Simulation summary

Q: What does LDA give for Pca2₁ ZrO2 with 6.25% Er on cation sites, compensated by vacancies on 1.56% of O sites ((111) film at 0% biaxial strain, one quasi-random Zr30Er2O63 cell, uniform polarization reversal with the polar and spacer layers swapping roles) (remark: not checked against measurements)?
A: The switching barrier is 29.9 meV per formula unit, the energy of the reversed state relative to the start, with the dopants left in place is 16.2 meV per formula unit and the spontaneous polarization (half the charge switched along c) is 50.3 μC/cm².

Task: estimate the rev-vdW-DF2//r2SCAN+rVV10 result for the ligand transfer F* + AlCl(CH3)2 → CH3* + AlFCl(CH3), which hands CH3 to a top Zn atom (originally bonded to 5 F) on (110) ZnF2 (1.65 nm² cell) (remark: r2SCAN+rVV10 missed its lab check on barriers; a higher saddle may lie on the way; a more strongly bound state lies off this path).
Answer: overall barrier (largest rise from any state to a later one, desorption included) 1.92 eV

Q: What does PBEsol give for Hf-doped wurtzite AlN with Hf on 6.25% of cation sites and charge-compensating vacancies on 2.08% of cation sites ((0001) film at -3% biaxial strain, one quasi-random Al44Hf3N48 cell, lowest unconstrained path found for polarization reversal in 48 formula units) (remark: not checked against measurements)?
A: The switching barrier is 82.8 meV per formula unit.

Task: estimate the PBE0-D3(BJ)/SMD//B3LYP-D4 result for Mo–O bond cleavage in MoO2(OH)-OMoO2OH (a cluster model of MoO3) by F⁻ in aqueous solution (1 further explicit water, etchant at 1 mol/L, a path on which the metal first binds the new group) (remark: this method missed its lab check; includes the metal's uptake of water; the metal may hold too few waters; with so few waters the separated reactants lie too high, so the etchant seems too reactive; forms with a further bridge, which can be much lower, were left out).
Answer: Gibbs energy of the reactant complex relative to the separated reactants (25 °C) -68.3 kJ/mol, Gibbs energy of the first transition state relative to the separated reactants (Mo-F forms and H transfer, 25 °C) -52.9 kJ/mol, Gibbs energy of the intermediate relative to the separated reactants (with the bond whole and a new group other than water on the metal, 25 °C) -71.2 kJ/mol, Gibbs energy of the second transition state relative to the separated reactants (Mo-O breaks and 2 H transfers, 25 °C) -47.4 kJ/mol and Gibbs energy of the product complex relative to the separated reactants (25 °C) -64.0 kJ/mol

Task: estimate the r2SCAN+rVV10 result for the etch step Cl2(g) → Cl (on a further H) + Cl (on the site's own Ge and its neighbour Ge), with the surface's Ge-Ge (the named bond) and Ge-Ge and Ge-H parted, which frees HCl (the first reaction of Cl2 near the Ge-Ge back bond of (*Ge)(*GeH)GeCl2; once the site has reacted with 1 HCl) on Ge(110), with one H on each top Ge atom (1.36 nm² cell) (remark: not checked against measurements).
Answer: adsorption energy before reaction (negative if bound) -0.30 eV and reaction energy (from the separated reactants to the product) -1.32 eV

Q: What does r2SCAN give for the recoil ejection of F from the surface of initially clean Al(111) with 3.6 F atoms added per nm² (kick along the outward normal to the F atom, which has 1 F-Al bond to the surface and is outermost, 0.83 nm² cell at 0 K) (remark: this method missed its lab check on differences between elements' cohesive energies)?
A: The frozen-atom removal energy (to take neutral F far away with every atom frozen) is 6.55 eV.

Task: estimate the r2SCAN-D4//ωB97X-D3(BJ) result for the ligand swap between (COD)Pt(CH3)2 and GeH4 in the gas phase, forming (COD)PtH(CH3) + GeH3CH3 (cod: 1,5-cyclooctadiene) (remark: not checked against measurements).
Answer: transition-state enthalpy at 298 K (relative to the separated reactants, singlet path, step 1 of 2) 58.2 kJ/mol

Q: What does r2SCAN give for an O atom (bonded to 1 In, 1 Ga and 1 Zn; 2.69 Å from the defect) at interstitial H (charge -1; as H on metal; nearest metals Zn at 1.6 Å, In at 2.0 Å, Zn at 2.7 Å, Zn at 2.8 Å and Zn at 3.1 Å) in amorphous In-Ga-Zn oxide (In:Ga:Zn = 4:2:3) (remark: such values missed their lab check; a learned potential made the glass; usually not the lowest form at this charge; includes a lasting rearrangement of the glass; the sign means little, as η is near 1)?
A: The quadrupole coupling C_Q of ¹⁷O is 4.47 MHz and the field-gradient asymmetry η is 0.96.

Q: What does r2SCAN give for an O atom (bonded to 4 In; 2.87 Å from the defect) at interstitial H (charge +1; as a hydroxyl; nearest metals In at 2.6 Å, In at 2.6 Å, In at 2.6 Å, In at 2.8 Å and In at 3.2 Å) in amorphous In-Ga-O with In:Ga = 3:1 (remark: such values missed their lab check; a learned potential made the glass; includes a lasting rearrangement of the glass)?
A: The quadrupole coupling C_Q of ¹⁷O is -2.82 MHz and the field-gradient asymmetry η is 0.37.

Task: estimate the r2SCAN+rVV10 result for Ru(EtCp)2 adsorbed on bare NiSi(010), in the setting Pnma, whose b is the shortest axis (coverage 0.44 per nm², intact) (remark: partly dissociated, with a bond stretched by over 18%; the thin slab distorts; the surface is metastable, as it has a lower form).
Answer: net Bader charge on the adsorbate -0.70 e and work function change on adsorption -0.75 eV

Task: estimate the HSE06//r2SCAN+rVV10 result for the H-terminated 2×1 diamond(100) surface (one H per dimer atom) carrying 4.0 adsorbed HCl per nm² (1.01 nm² cell) (remark: a rebuilt layer, which a real surface needn't reach; r2SCAN+rVV10 missed its lab check on level shifts).
Answer: shift of the vacuum level from the unmodified surface (against the potential deep in the slab) 0.75 eV

Q: What does rev-vdW-DF2 give for the reaction Ni(Me-amd)2* + H* → Ni(Me-amd)* + HMe-amd* on Ni(111) (HMe-amd: N,N'-dimethylacetamidine, Me-amd: N,N'-dimethylacetamidinate) (remark: this method puts whole depositions too far uphill)?
A: The reaction energy (each species adsorbed separately) is 0.55 eV.

Task: estimate the r2SCAN+rVV10 result for the reaction O-H* + O-Ti(OtBu)3* → (O)2Ti(OtBu)2* + tBuOH (later ligand exchange; following O-H* + Ti(OtBu)4 → O-Ti(OtBu)3* + tBuOH; the grafted Ti is bonded to one O and one OH of the surface) on hydroxylated anatase TiO2(001) with 4.7 terminal OH/nm² (1.28 nm² cell) (remark: not checked against measurements).
Answer: reaction energy (to the separated products) 1.59 eV, reaction energy (to the separated products, at the best site found) 0.64 eV, reaction energy (to the adsorbed products, before desorption) 0.16 eV and desorption energy of the gaseous product 1.43 eV

Task: estimate the r2SCAN ΔSCF on r2SCAN+rVV10 geometries result for a C atom (bonded to H, 2 C and Co; one of 5 alike) of intact adsorbed CoCp(CO)2 on amorphous SiO2 after drying, with 1.4 free OH/nm² and exposed, strained Si centers (coverage 0.69 per nm²) (remark: its lab check passed, but had no case like this; one small patch, and a learned potential made the glass; the surface is metastable, as it has a lower form; at best metastable, as a reacted form is lower).
Answer: core-level C 1s binding energy (from the vacuum level of the adsorbate-free surface, calibrated to one measured line) 291.74 eV

Task: estimate the r2SCAN result for an O atom (bonded to 1 In and 2 Ga; 2.89 Å from the defect) at an O vacancy holding one H (charge -1; as H on metal; the missing O was bonded to 1 In, 2 Ga and 1 Zn; nearest metals Zn at 1.9 Å, Ga at 1.9 Å, In at 2.5 Å, Ga at 2.9 Å and Ga at 3.1 Å) in InGaZnO4 (amorphous) (remark: such values missed their lab check; a learned potential made the glass; it may ionize in a larger cell; metals trap two of the electrons, and in HSE06 such forms are almost never as stable as charge +1; includes a lasting rearrangement of the glass).
Answer: quadrupole coupling C_Q of ¹⁷O 4.84 MHz and field-gradient asymmetry η 0.17

Q: What does transition-state theory on RPBE//r2SCAN+rVV10 give for the etch step HBr(g) → Br (on 1 Al) + H (on 1 O), with the surface's O-Al and O-Al parted (HBr splitting its H-Br bond, starting over Al and O) on a-Al2O3 with 7.2 F atoms/nm² (1.11 nm² cell) (remark: not checked against measurements; a lower path may exist; a surface atom is also pulled from its site; one patch of a glass that a learned potential made; the surface is metastable, as it has a lower form)?
A: The log10 of the rate of crossing the barrier in s⁻¹ (from the gas at 1 Torr, per free site, 600 °C) is 1.6, the log10 of the rate constant of crossing the barrier in s⁻¹ (from the adsorbed state, 25 °C) is 5.9 and the log10 of the rate constant of crossing the barrier in s⁻¹ (from the adsorbed state, 250 °C) is 9.0.

Q: What does ωB97X-D3(BJ) give for the transition state of the gas-phase protolysis Ti(CH3)Cl3 + (CH3)3CNH2 → Ti((CH3)3CNH)(CH3)Cl2 + HCl (singlet path)?
A: The H-Cl distance (forming bond) is 1.46 Å and the H-Cl Mayer bond order (forming bond) is 0.68.

Task: estimate the PBE0-D3(BJ) on r2SCAN+rVV10 geometries result for the reaction Zr-O + H2 → Zr-H + H-O of one molecule with one Zr-O bond in amorphous phase of Zr2Al2O7 (at one 2.21 Å bond picked as typical, with the attacked Zr bonded to 7 O, and the leaving O to 2 Al and 1 Zr at angles of 97° and 139° to the bond) (remark: barely checked against measurements; a learned potential made the glass; probably about 0.2 eV too low, to judge by coupled cluster on molecules; the search is unsure in glasses with a metal; the attacked bond doesn't fully break; a higher saddle may lie on the way).
Answer: transition-state energy (relative to the free gas and the empty glass) 2.23 eV

Q: What does rev-vdW-DF2 give for CH2CH(CH2)O/Rh(100)?
A: The net Bader charge on the adsorbate is -0.61 e, the work function change on adsorption (one adsorbate per 1.16 nm²) is -0.40 eV and the highest harmonic wavenumber of the adsorbate is 2995 cm-1.

Q: What does rev-vdW-DF2 give for the band of the Zn-C stretch of CH2 bonded to C and Zn (one mode per cell) at the reacting site after the step ZnEt2 → ZnEt* + Et* on Ru(0001) with 0.25 ML of O in hcp hollows, (2×2) (1.0 nm² cell) (remark: not checked against measurements; the product may have lower forms)?
A: The infrared intensity (per cell, field normal to the surface) is 4.2 km/mol.

Task: estimate the r2SCAN molecular dynamics result for one impact of a neutral 25 eV C atom on clean Si(100) surface with the p(2×2) buckled-dimer reconstruction (incident along the normal, on a line that passes 1.79 Å from Si at the top and 0.84 Å from Si 1.4 Å below the top, slab at 0 K, depths below the host's highest atom, negative above it) (remark: one trajectory, not a mean).
Answer: depth of the projectile (at 0.4 fs) -3.01 Å, depth of the projectile (at 3.6 fs) -2.38 Å, depth of the projectile (at 6.6 fs) -1.75 Å, depth of the projectile (at 9.7 fs) -1.12 Å, depth of the projectile (at 12.6 fs) -0.49 Å and depth of the projectile (at 15.6 fs) 0.14 Å

Q: What does r2SCAN with HSE06 band edges give for an interstitial Ag atom in Pb2ZrTiO6 (R3m) (remark: a lower state may be missing; a charge may not be stable; such peaks were too low in GaN)?
A: The emission peak if radiative (electron capture at charge +2) is 1.77 eV.

Q: What does RPBE on r2SCAN geometries give for vacancy-assisted Co migration in AuAl2 (Fm-3m) (on Al's site, paired with a vacancy of Al)?
A: The magnetic moment of Co (at the transition state) is 0.55 μB.

Q: What does HISS give for substitutional Si on the Hf site paired with substitutional W on the Hf site in baddeleyite-type HfO2 (net spin 2 μB at charge 0 and 1 μB at charge -1, in a metastable form at charge -1) (remark: this method missed its lab check)?
A: The transition level above valence band (0/-1) is 5.82 eV and the transition level below conduction band (0/-1) is 0.76 eV.

Q: What does LDA give for layered hexagonal (held flat) ZnO with Se on 8.33% of the anion sites (stress-free, Zn48O44Se4 cell) (remark: not checked against measurements)?
A: The lattice constant a is 3.412 Å and the lattice constant c is 4.634 Å.

Q: What does rev-vdW-DF2 give for the reaction cyclo[CCHCHCHCHCH]* → cyclo[CCCHCHCHCH]* + H* on Ru/Si-terminated CsCl-type RuSi(110) precovered with 12.3 Si per nm² (0.97 nm² cell) (remark: not checked against measurements; the surface itself rearranges)?
A: The reaction energy (each species adsorbed separately) is -0.24 eV.

Q: What does RPBE//rev-vdW-DF2 give for the reaction Mo(N(CH3)2)4* + H* → Mo(N(CH3)2)3* + HN(CH3)2* on Si-terminated tetragonal MoSi2(112) (remark: this method puts whole depositions too far uphill)?
A: The reaction energy (each species adsorbed separately) is -2.31 eV.

Task: estimate the RPBE at r2SCAN's lattice result for interstitial O next to interstitial O in hexagonal La2O3 (P-3m1) (charge -2, at a 6-fold site of O, C1 symmetry, local vibrational mode: the 3rd highest of 6) (remark: its lab check passed, but had no case like this; may lie within the host's longitudinal optical band).
Answer: harmonic wavenumber (70-site cell, one k-point) 581 cm-1

Q: What does DD-RSH-CAM give for substitutional Pd on the Zn site in MgZnSe2 (P-4m2) (an ordered alloy)?
A: The distance from the Pd atom to its nearest neighbour, Se (charge +1) is 2.46 Å, the displacement of the Pd atom from the lattice site (charge +1) is 0.01 Å, the distance from the Pd atom to its nearest neighbour, Se (charge 0) is 2.50 Å, the displacement of the Pd atom from the lattice site (charge 0) is 0.24 Å, the distance from the Pd atom to its nearest neighbour, Se (charge -1) is 2.50 Å and the displacement of the Pd atom from the lattice site (charge -1) is 0.46 Å.

Q: What does harmonic transition-state theory on RPBE//rev-vdW-DF2 give for bond scission in SiBrCl3* yielding SiBrCl2* + Cl* on Si-terminated HfSi(210) (axes chosen so that b < c < a) (remark: the reactant is unbound in this method, so this means little)?
A: The log10 of the forward rate constant in s⁻¹ (200 °C) is 6.7, the log10 of the forward rate constant in s⁻¹ (300 °C) is 7.7 and the log10 of the forward rate constant in s⁻¹ (400 °C) is 8.4.

Q: What does PBEsol at r2SCAN's lattice give for substitutional Al on the Zn site paired with substitutional P on the Te site in sphalerite ZnTe (charge 0, C3v symmetry) (remark: the defect has a further local mode, which wasn't calculated; further local modes may be missing)?
A: The bond length Al-P (at the defect, 64-site cell, one k-point) is 2.361 Å.

Task: estimate the CCSD(T)//ωB97X-D3(BJ) result for the gas-phase dissociative electron attachment e⁻ + Pt(MeCp)Me → Pt(MeCp) + CH3⁻ (remark: not checked against measurements; a ground state's spin is unsure).
Answer: thermochemical threshold energy at 0 K 2.88 eV